{"compound": "Ge dangling bond back-bonded to three Ge atoms near the nitrided GeO2/Ge(001) interface", "system": "0.9 angstroms inside the germanium from interface 2", "method": "HISS", "remark": "one site in one model; shallow levels aren't counted", "stable charge state at the Ge VBM [e]": 0.00, "stable charge state at the Ge CBM [e]": -1}